First-principles data

Compound; Space group; Theory; a-axis length [Å]; Lattice parameter b [Å]; Length of lattice vector c [Å]; Density ρ [g/cm³]; Average nearest-neighbor distance [Å]; β angle of the conventional unit cell [deg]
TiTaNbC3; Pm; r2SCAN; 5.428; 3.135; 7.673; 9.100; 2.193; 90.12